Calculated properties

## AuAl [P2<sub>1</sub>/m, No. 11], Cl atom occupying an Al lattice site, Al site at Wyckoff position 2e, nearest neighbor is Au at 2.61 Å, cell angle β = 92°
r2SCAN results
Ω_rel (supercell size: 240 sites): 11.8 Å³
shortest defect–Au distance: 2.55 Å
displacement of the Cl defect atom from its site center: 0.37 Å
net atomic charge of the Cl defect atom from Bader analysis: -0.56 e

## α-Al₂O₃, Rh-for-Al substitution (RhAl), in its lowest form at each charge
r2SCAN results
remark: not checked against measurements
relaxation volume in charge state 0: 5.7 Å³
formation energy sensitivity to equibiaxial tensile strain in the (001) plane for the defect with charge 0, ∂E_form/∂ε: -148 meV/%
strain derivative of the defect formation energy under uniaxial tension along [100], charge state 0: -52 meV/%